Relaxed structures from a DFT study of the step O-SiMe3* + ZrCp(NMe2)3 → O-Zr(C5H5)(NMe2)2* + SiMe3(NMe2) (earlier: SiMe3(NMe2) binds at O-H and loses NMe2 as HNMe2) on α-cristobalite SiO2(101) with 4.9 single silanols per nm²

They can include metastable forms, forms that only their symmetry keeps from distorting, and reference structures, such as a clean host or a free molecule. Many lattices were held, and may come from another functional. Learned potentials proposed many of the starting structures, and made any amorphous part.

A slab (9 C, 32 H, 2 N, 64 O, 32 Si and 1 Zr atoms), relaxed in r2SCAN+rVV10 with the first 40 atoms held:
140
Lattice="12.8567 0 0 -2.0524 12.6918 0 0 0 23" pbc="T T F"
H 7.08 2.814 4.75
H 3.353 5.987 4.75
H -0.375 9.16 4.75
H 8.755 12.333 4.75
H 1.73 0.184 5.224
H 10.859 3.357 5.224
H 7.132 6.53 5.224
H 3.405 9.703 5.224
O 5.86 1.102 6.082
Si 6.589 2.542 6.105
O 2.133 4.275 6.082
Si 2.862 5.715 6.105
O 11.262 7.448 6.082
Si -0.866 8.888 6.105
O 7.535 10.621 6.082
Si 8.264 12.061 6.105
O 9.266 0.518 6.524
O 5.539 3.691 6.524
O 1.812 6.864 6.524
O 10.942 10.037 6.524
Si 2.254 0.294 6.593
O 0 2.816 6.648
Si 11.383 3.467 6.593
O 9.129 5.989 6.648
Si 7.656 6.64 6.593
O 5.402 9.162 6.648
Si 3.929 9.813 6.593
O 1.675 12.335 6.648
O 2.383 1.84 7.04
O 11.512 5.013 7.04
O 7.785 8.186 7.04
O 4.058 11.358 7.04
Si 5.232 0.017 7.095
Si 1.505 3.19 7.095
Si 10.634 6.363 7.095
Si 6.907 9.536 7.095
O 7.806 2.577 7.164
O 4.078 5.75 7.164
O 0.351 8.923 7.164
O 9.48 12.096 7.164
Si 9.109 1.721 7.602
O 10.409 2.678 7.616
Si 5.376 4.891 7.611
O 6.681 5.846 7.617
Si 1.649 8.064 7.604
O 2.955 9.017 7.618
Si 10.777 11.239 7.601
O -0.773 12.19 7.618
O 1.537 3.871 8.549
O 5.224 0.626 8.597
O 10.667 7.007 8.573
O 6.957 10.168 8.574
O 8.939 1.155 9.106
O 5.185 4.335 9.121
O 1.44 7.487 9.1
O 10.543 10.67 9.094
O 0.141 2.143 9.929
Si 0.879 3.589 9.985
O 9.186 5.351 9.973
Si 9.991 6.758 10.009
O 5.475 8.507 9.974
Si 6.272 9.921 10.006
Si 4.604 0.394 10.076
O 1.756 11.676 10.089
O -0.186 4.757 10.33
O 8.983 7.972 10.347
O 5.264 11.143 10.31
O 3.606 1.61 10.447
Si 9.425 1.38 10.636
Si 1.912 7.681 10.637
Si 11.059 10.861 10.616
Si 5.651 4.534 10.664
O -0.342 10.202 10.793
O 10.907 0.793 10.889
O 7.131 3.934 10.903
O 3.394 7.077 10.858
O 9.519 2.947 11.017
O -1.655 12.425 11.009
Si 12.465 1.141 11.095
O 2.047 3.647 11.09
Si 8.677 4.319 11.122
O 5.771 6.103 11.051
O 11.145 6.755 11.146
Si 4.931 7.479 11.109
O 2.025 9.232 11.055
O 5.802 0.405 11.169
O 7.417 9.93 11.15
Si 1.181 10.612 11.178
Si -0.397 5.873 11.486
Si 8.75 9.084 11.502
Si 5.088 12.246 11.488
O 8.385 0.583 11.581
Si 3.327 2.762 11.559
O 4.619 3.747 11.631
O 0.879 6.864 11.586
O 10.007 10.101 11.593
O -0.128 1.878 12.53
O 8.913 5.024 12.579
O 5.103 8.211 12.566
O 1.315 11.209 12.653
H 0.811 1.959 12.785
H 9.826 4.985 12.903
O -0.739 5.132 12.9
H 6 8.203 12.93
O 8.441 8.347 12.924
H 4.851 10.516 12.855
O 4.959 11.475 12.913
O 2.828 2.163 12.967
H -0.433 4.22 12.989
H 8.714 7.424 13
H 3.266 1.518 13.63
H 1.374 0.005 13.706
H 10.748 11.668 13.681
H 3.047 8.843 14.002
H 5.725 0.491 14.126
C -1.382 12.147 14.351
H 5.301 2.162 14.531
Zr 1.262 11.369 14.647
C 5.208 1.115 14.859
C 2.752 9.364 14.903
H 0.141 0.207 14.953
N 3.804 0.724 14.969
H 4.335 10.923 15.118
N -0.683 11.175 15.177
H 10.526 9.87 15.27
H 0.873 8.323 15.494
C 3.439 10.454 15.497
H 3.157 2.585 15.747
C 1.61 9.089 15.693
H 5.736 1.021 15.82
C -1.606 10.364 15.934
C 3.131 1.514 15.996
H 2.083 1.215 16.085
H -1.078 9.593 16.495
H 10.676 10.975 16.646
C 2.725 10.845 16.655
C 1.597 10.005 16.775
H 3.607 1.39 16.98
H 2.99 11.657 17.318
H 0.847 10.066 17.55

A slab (9 C, 32 H, 2 N, 64 O, 32 Si and 1 Zr atoms), relaxed in rev-vdW-DF2 with the first 40 atoms held:
140
Lattice="12.8567 0 0 -2.0524 12.6918 0 0 0 23" pbc="T T F"
H 7.08 2.814 4.75
H 3.353 5.987 4.75
H -0.375 9.16 4.75
H 8.755 12.333 4.75
H 1.73 0.184 5.224
H 10.859 3.357 5.224
H 7.132 6.53 5.224
H 3.405 9.703 5.224
O 5.86 1.102 6.082
Si 6.589 2.542 6.105
O 2.133 4.275 6.082
Si 2.862 5.715 6.105
O 11.262 7.448 6.082
Si -0.866 8.888 6.105
O 7.535 10.621 6.082
Si 8.264 12.061 6.105
O 9.266 0.518 6.524
O 5.539 3.691 6.524
O 1.812 6.864 6.524
O 10.942 10.037 6.524
Si 2.254 0.294 6.593
O 0 2.816 6.648
Si 11.383 3.467 6.593
O 9.129 5.989 6.648
Si 7.656 6.64 6.593
O 5.402 9.162 6.648
Si 3.929 9.813 6.593
O 1.675 12.335 6.648
O 2.383 1.84 7.04
O 11.512 5.013 7.04
O 7.785 8.186 7.04
O 4.058 11.358 7.04
Si 5.232 0.017 7.095
Si 1.505 3.19 7.095
Si 10.634 6.363 7.095
Si 6.907 9.536 7.095
O 7.806 2.577 7.164
O 4.078 5.75 7.164
O 0.351 8.923 7.164
O 9.48 12.096 7.164
Si 9.11 1.716 7.624
O 10.418 2.68 7.648
Si 5.377 4.886 7.633
O 6.69 5.847 7.648
Si 1.65 8.059 7.627
O 2.964 9.018 7.649
Si 10.778 11.234 7.623
O -0.763 12.19 7.649
O 5.224 0.63 8.612
O 1.542 3.883 8.559
O 10.669 7.018 8.584
O 6.961 10.179 8.585
O 8.926 1.14 9.136
O 1.43 7.471 9.132
O 10.525 10.658 9.125
O 5.173 4.32 9.152
O 0.147 2.125 9.943
Si 0.871 3.592 10.001
O 9.182 5.338 9.991
Si 9.981 6.763 10.026
O 5.475 8.495 9.993
Si 6.262 9.928 10.022
Si 4.593 0.397 10.099
O 1.753 11.661 10.122
O -0.22 4.756 10.336
O 5.232 11.149 10.319
O 8.949 7.976 10.356
O 3.571 1.613 10.46
Si 9.435 1.359 10.674
Si 5.66 4.51 10.704
Si 1.921 7.656 10.679
Si 11.065 10.837 10.655
O -0.336 10.143 10.814
O 10.919 0.739 10.915
O 7.142 3.878 10.936
O 3.407 7.025 10.892
Si 12.481 1.125 11.132
O 9.567 2.935 11.063
O 2.036 3.679 11.125
O 5.816 6.088 11.101
O 2.065 9.214 11.112
O -1.612 12.407 11.063
O 5.787 0.432 11.216
Si 8.691 4.303 11.162
O 11.133 6.782 11.183
Si 4.946 7.462 11.15
O 7.404 9.963 11.188
Si 1.185 10.589 11.224
Si -0.418 5.864 11.521
Si 8.727 9.079 11.54
Si 5.071 12.241 11.528
O 8.387 0.573 11.638
Si 3.306 2.761 11.6
O 0.881 6.843 11.644
O 4.622 3.733 11.693
O 10.009 10.083 11.656
O -0.123 1.887 12.572
O 8.92 5.024 12.628
O 5.117 8.211 12.615
O 1.29 11.19 12.714
H 0.83 1.965 12.83
O -0.79 5.098 12.931
H 4.874 10.472 12.88
O 2.779 2.147 13.007
H -0.492 4.169 13.004
H 9.846 4.984 12.95
H 8.666 7.387 13.03
H 6.026 8.184 12.981
O 8.382 8.319 12.959
O 4.924 11.446 12.953
H 3.228 1.502 13.691
H 10.68 11.62 13.776
H -0.735 12.657 13.76
H 3.023 8.815 14.085
H 5.704 0.51 14.158
C -1.431 12.112 14.43
H 5.275 2.184 14.606
Zr 1.236 11.35 14.714
C 5.185 1.122 14.913
H 0.1 0.186 15.039
N 3.778 0.724 15.025
C 2.726 9.351 14.987
H 4.317 10.921 15.176
N -0.713 11.147 15.256
H 10.494 9.83 15.383
H 0.841 8.307 15.596
C 3.416 10.452 15.568
H 3.133 2.583 15.839
C 1.582 9.083 15.785
H 5.723 1.009 15.877
C -1.625 10.338 16.037
C 3.107 1.5 16.072
H 2.052 1.198 16.166
H -1.085 9.568 16.605
C 2.702 10.858 16.727
H 10.658 10.959 16.755
C 1.571 10.016 16.861
H 3.594 1.36 17.059
H 2.97 11.684 17.386
H 0.819 10.084 17.646

A slab (9 C, 32 H, 2 N, 64 O, 32 Si and 1 Zr atoms), relaxed in PBEsol with the first 40 atoms held:
140
Lattice="12.8567 0 0 -2.0524 12.6918 0 0 0 23" pbc="T T F"
H 7.08 2.814 4.75
H 3.353 5.987 4.75
H -0.375 9.16 4.75
H 8.755 12.333 4.75
H 1.73 0.184 5.224
H 10.859 3.357 5.224
H 7.132 6.53 5.224
H 3.405 9.703 5.224
O 5.86 1.102 6.082
Si 6.589 2.542 6.105
O 2.133 4.275 6.082
Si 2.862 5.715 6.105
O 11.262 7.448 6.082
Si -0.866 8.888 6.105
O 7.535 10.621 6.082
Si 8.264 12.061 6.105
O 9.266 0.518 6.524
O 5.539 3.691 6.524
O 1.812 6.864 6.524
O 10.942 10.037 6.524
Si 2.254 0.294 6.593
O 0 2.816 6.648
Si 11.383 3.467 6.593
O 9.129 5.989 6.648
Si 7.656 6.64 6.593
O 5.402 9.162 6.648
Si 3.929 9.813 6.593
O 1.675 12.335 6.648
O 2.383 1.84 7.04
O 11.512 5.013 7.04
O 7.785 8.186 7.04
O 4.058 11.358 7.04
Si 5.232 0.017 7.095
Si 1.505 3.19 7.095
Si 10.634 6.363 7.095
Si 6.907 9.536 7.095
O 7.806 2.577 7.164
O 4.078 5.75 7.164
O 0.351 8.923 7.164
O 9.48 12.096 7.164
Si 9.115 1.721 7.62
O 10.415 2.684 7.635
Si 5.377 4.888 7.633
O 6.687 5.847 7.634
Si 1.652 8.062 7.619
O 2.961 9.021 7.637
Si 10.779 11.238 7.616
O -0.763 12.187 7.638
O 1.532 3.895 8.542
O 5.214 0.6 8.619
O 10.672 7.006 8.584
O 6.953 10.164 8.588
O 8.976 1.17 9.146
O 1.446 7.499 9.133
O 10.527 10.686 9.126
O 5.185 4.349 9.161
O 0.157 2.155 9.955
Si 0.876 3.62 9.989
O 9.124 5.376 9.982
Si 9.967 6.769 10.017
O 5.422 8.529 10.002
Si 6.247 9.935 10.021
Si 4.585 0.443 10.114
O 1.715 11.726 10.211
O -0.225 4.782 10.297
O 8.967 8.009 10.326
O 5.251 11.181 10.311
O 3.607 1.692 10.426
Si 9.442 1.422 10.692
Si 5.611 4.55 10.728
Si 1.883 7.693 10.69
Si 11.021 10.882 10.664
O -0.382 10.198 10.859
O 10.93 0.87 11.022
O 7.098 3.954 11.007
O 3.366 7.097 10.969
O 9.503 2.996 11.078
O 2.052 3.756 11.08
O 5.753 6.13 11.111
O 1.997 9.251 11.124
O -1.666 12.439 11.084
O 5.797 0.455 11.211
Si 12.512 1.2 11.186
Si 8.648 4.368 11.178
O 11.102 6.761 11.184
Si 4.912 7.512 11.176
O 7.38 9.945 11.19
Si 1.137 10.624 11.257
Si -0.434 5.858 11.497
Si 8.716 9.08 11.523
Si 5.084 12.274 11.509
O 8.393 0.607 11.628
Si 3.264 2.783 11.616
O 0.834 6.871 11.63
O 4.583 3.772 11.715
O 9.965 10.117 11.653
O 0.038 1.948 12.591
O 8.94 5.11 12.622
O 5.143 8.268 12.628
H 1.048 2.019 12.768
O 1.241 11.164 12.782
H -0.467 4.136 12.934
O -0.788 5.064 12.892
H 9.887 5.061 12.889
H 8.639 7.337 12.937
H 6.078 8.246 12.929
O 8.386 8.285 12.922
H 4.935 10.504 12.852
O 4.934 11.48 12.936
O 2.718 2.104 12.952
H -0.662 12.684 13.746
H 10.754 11.648 13.811
H 5.65 0.71 14.004
H 3.291 1.403 14.024
H 3.005 8.933 14.242
C -1.369 12.179 14.449
H 5.296 2.36 14.594
Zr 1.221 11.446 14.726
C 5.188 1.283 14.825
H 0.162 0.307 14.983
N 3.767 0.932 14.955
C 2.733 9.534 15.114
H 4.3 11.129 15.098
N -0.678 11.281 15.358
H 10.531 9.992 15.616
C 3.427 10.68 15.577
H 5.735 1.064 15.759
H 0.875 8.531 15.868
H 3.268 2.733 15.962
C 1.616 9.326 15.968
H 2.082 1.403 16.149
C 3.157 1.638 16.087
C -1.579 10.557 16.212
C 2.746 11.173 16.721
H -1.032 9.841 16.846
H 10.711 11.244 16.875
H 3.637 1.344 17.038
C 1.633 10.336 16.966
H 3.029 12.051 17.306
H 0.902 10.463 17.765
